| Compound | Space group | Case | Theory | Remark | Result | measured |
|---|---|---|---|---|---|---|
| Mn2Pt6Ni | Fmmm | (010) surface, 11.3 Å film | GGA-PBEsol | not the ground state | work function 5.4 eV | - |
| RuWTa4 | P4/mmm | (110) slab, t_film = 6.8 Å | GGA-PBEsol | - | surface energy 3.1 J/m2 | - |
| Rh2SrAs2 | P2_1/c | (001) slab, t_film = 4.2 Å | r²SCAN | - | work function 4.6 eV | - |
| BaPdS6 | P-1 | - | PBE0-1/3 | - | calculated band gap 3.1 eV | - |
| Y6As3TeS2 | C2/m | neutral Y monovacancy (next to 3 As, 1 S and 2 Te), 36-atom supercell, elemental reference states | r²SCAN | - | defect formation energy 2.3 eV | - |
| NiRhMg2Sb2 | Ibam | (010) slab, t_film = 12.4 Å | HISS | doubtful: it includes the strain energy of another functional's geometry | surface energy 0.7 J/m2 | - |
| NaAg3TiTe4 | P-43m | - | HSE | - | calculated widest gap near the Fermi level 1.883 eV; calculated gap between filled and empty levels 1.883 eV | - |
| NiFeGe4 | Cmmm | - | vdW-DF2 | - | net moment 0.1 μB/atom | - |
| TiCu3Al2 | P63/mmc | (10-10) surface, 7.1 Å film | SG4 | - | density of states within about 0.2 eV of the Fermi level 0.687 states/eV per atom | - |
| Nb5Cr4Fe | P4/mmm | (101) surface, 12.0 Å film | r2SCAN+rVV10 | - | work function 4.0 eV | - |
| Cu4Ag5 | P31m | Cd-for-Ag substitution (next to 8 Ag and 4 Cu), 20% Cd doping | rev-vdW-DF2 | - | density of states within about 0.4 eV of the Fermi level 0.282 states/eV per atom | - |
| ZnTi2N MAX phase | - | Ru-for-Zn substitution, 1-in-8 replacement | r²SCAN | - | substitution energy 0.3 eV | - |
| ordered InAs0.5Sb0.5 | P4/nmm | - | HSE | doubtful: it includes the strain energy of another functional's geometry | energy of formation 0.0 eV/atom | - |
| Pd3RuGe4 | Pm | - | vdW-DF-cx | - | energy of formation -0.4 eV/atom | - |
| NbRb2O3F | I4mm | (100) slab, t_film = 8.0 Å | r2SCAN+D3(BJ) | - | electron affinity 0.9 eV | - |
| TiZr3SeTe7 | P3m1 | Bi-for-Te substitution (site 6 of 7), 1-in-21 replacement | rVV10 | - | substitution energy 1.4 eV | - |
| Al6Fe5 | C2/m | Cr-for-Fe substitution (8-fold site), 1-in-15 replacement | AM05 | doubtful: it includes the strain energy of another functional's geometry | substitution energy 1.1 eV | - |
| Ir2Sc2O7 | Fd-3m | Bi-for-Ir substitution, 1-in-8 replacement | r2SCAN+rVV10 | - | density of states within about 0.4 eV of the Fermi level 0.359 states/eV per atom | - |
| AuPt3 | Cmmm | Ga-for-Au substitution, 1-in-8 replacement | r²SCAN | - | lattice constant a 5.606 Å; lattice constant b 8.006 Å; lattice constant c 2.801 Å; mean distance from the doped site to its 12 nearest neighbours 2.769 Å; change in volume per atom -0.663 % | - |
| BaGd2PdO5 | P4/mbm | K substituting for Ba, 1 in 4 | GGA-PBEsol | - | net spin moment of the cell 55 μB; largest spin moment on one atom 6.829 μB | - |
| Pd4Si | Fdd2 | - | MACE-MPA-0 (machine-learned potential) | - | shear modulus (Hill average) 28.79 GPa; Young's modulus (Hill average) 80.30 GPa; Poisson's ratio (Hill average) 0.395 | Pd4Si (amorphous): shear modulus = 35.5 GPa (293 K), Young's modulus = 87 GPa, Poisson's ratio = 0.416 (293 K) |
| Al2Ni | I4/mmm | (100) slab, t_film = 4.0 Å | PET-MAD-S 1.6 (machine-learned potential) | - | surface energy 1.6 J/m2 | - |
| TaHf2Se3Te3 | P3m1 | neutral Se monovacancy (site 2 of 3), supercell of 36 atoms | DFT-LDA | - | density of states within about 0.4 eV of the Fermi level 0.493 states/eV per atom | - |
| orthorhombic silver thiogallate | - | (010) slab, t_film = 7.9 Å | GAM | - | electron affinity 3.9 eV | - |
| YCo5 | P6/mmm | - | DFT-LDA | - | density of states within about 0.4 eV of the Fermi level 1.539 states/eV per atom; spin polarisation near the Fermi level -59.47 %; largest spin moment on one atom 1.421 μB | ordered moment = 1.77 μB (CaCu5 type, for Co, 2c site, neutron diffraction) |
| HfSSe | P2_1/m | 2D slab, layer count 1 | HSE06+D3(BJ) | - | calculated band gap 1.5 eV | - |
| Cd2SPo | I-42d | - | HSE | - | mean electron mass 0.07 m_e | - |
| Au2LaGe2 | Fmmm | - | r2SCAN-L | - | density of states within about 0.4 eV of the Fermi level 0.283 states/eV per atom | - |
| Sn2CuNiPd4 | Pmmm | neutral Sn antisite on the Pd site (site 1 of 3), 32-atom supercell, elemental reference states | r²SCAN | - | defect formation energy 1.6 eV | - |
| Mn4HfSc | F-43m | - | PBEsol+DMFT | - | largest lasting moment of a d shell in the paramagnet 0.714 μB; largest instantaneous moment of a d shell 2.149 μB | - |
| NbLi2O3 | C2/m | vanadium-for-Nb substitution, 1-in-6 replacement | GGA-PBEsol | - | substitution energy 0.3 eV | - |
| KRbReBr6 | F-43m | - | r²SCAN | not the ground state | longitudinal speed of sound in a polycrystal 2.358 km/s; transverse speed of sound in a polycrystal 1.313 km/s; elastic Debye temperature 136.7 K | - |